DFT results

Q: What does DFT-LDA give for the (100) surface of In5PAs4 (I-4m2) (8.6 Å film)?
A: The electron affinity is 4.2 eV.

Q: What does GGA-PBEsol give for Ag2ZnSnTe4 (I-4)?
A: The unit-cell edge length a is 6.348 Å and the lattice parameter c is 12.38 Å.

Q: What does MACE-MPA-0+D3(BJ) (machine-learned potential) give for AlGaB2N2As2 (Pmm2) (remark: doubtful: it relaxed to a cell whose proportions differ from the given one's by over 8%)?
A: The energy relative to the composition-weighted average of AlBNAs and GaBNAs in their P-6m2 forms is 7.331 meV/atom.

Task: estimate the GGA-PBEsol result for a (11-20)-cut slab of TaC (thickness of about 8 Å, with substitution of the outermost Ta by Nb).
Answer: workfunction 3.8 eV

Task: estimate the LAK result for SrHfCd$_4$Sb$_4$ (#10).
Answer: D(E) averaged from about 0.4 eV below to about 0.4 eV above E$_F$ 0.309 states/eV per atom

Q: What does GGA-PBE give for Cs$_2$YAgF$_6$ (#225)?
A: The volume per atom is 21 Å³ per atom.

Q: What does PET-OMat-S (machine-learned potential) give for a neutral In antisite on the Ga site (site 2 of 3) in Cu$_4$InGa$_3$O$_8$ (#10) (vs. pure elements, 32 atoms/cell)?
A: The E$_{form}$ is 1.2 eV.

Task: estimate the GGA-PBE result for S substituting for Cl (site 2 of 2) in Li$_4$Cl$_3$Br (#65) (1 out of 12).
Answer: ΔE$_{sub}$ 3.1 eV

Task: estimate the GGA-PBEsol result for a sheet of Sb4Se5S.
Answer: electron affinity 4.7 eV

Q: What does PET-OMat-S (machine-learned potential) give for Li$_2$Zn$_2$PAs (#160)?
A: The frequency of the lowest Γ-point optical mode (negative values denote imaginary frequencies) is 83.92 cm^-1.

Task: estimate the LAK result for a neutral Ga antisite on the Al site in Na$_2$GaAlO$_4$ (#12) (vs. pure elements, 32 atoms/cell) (remark: doubtful: it includes the strain energy of another functional's geometry).
Answer: E$_{form}$ 2.8 eV

Task: estimate the GGA-PBE result for a neutral S-on-Se antisite in Cd2SSe (P-4m2) (32-atom cell).
Answer: avg. 1NN radial relaxation around the defect (+ outward, − inward) -0.086 Å and maximum host-atom displacement 0.086 Å